DFT results

compound, space group, system, method, remark, result
Mg2 Na4 S3 Se1, #42, -, PBE0, -, theoretical bandgap energy 4.39 eV
germanium selenide, -, "aluminum substituting for germanium (Al_Ge) in a sheet, Al doping level: 25%", PW91, -, work function 4.01 eV
MoFePt2, P4/mmm, "(110) surface, 5.7 Å film", MACE-MPA-0 (machine-learned potential), -, surface energy σ 2.27 J/m2
Bi2 In1 Sb1 Te6, #8, -, DFT-LDA, doubtful: it includes the strain energy of another functional's geometry, E_form -0.19 eV per atom
TiPtSiGe, Pmn21, "(100) surface, 3.6 Å film", r²SCAN, -, ionization potential (IP) 4.15 eV
BiSbTe3, R3m, "sheet, 1 layer", PBE+rVV10L, -, CBM depth below vacuum 4.42 eV
Co2 Ge1 Si1(100), #4, slab thickness = 13.5 Å, GGA-PBE, doubtful: it includes the strain energy of another functional's geometry, surface energy σ 1.41 J/m2
Si2CGe, P3m1, "As substituting for Ge, 1 in 9", GGA-PBE, -, mean density of states in a window of roughly ±0.4 eV centred on E_F 0.234 states/eV per atom